Calculated properties

Within SCAN, B4Al4P6SbAs (Imm2, orthorhombic) (remark: doubtful: it includes the strain energy of another functional's geometry) is found to have an E_mix (ref. B2Al2P3As and B2Al2P3Sb, both Amm2) of 3.784 meV/atom.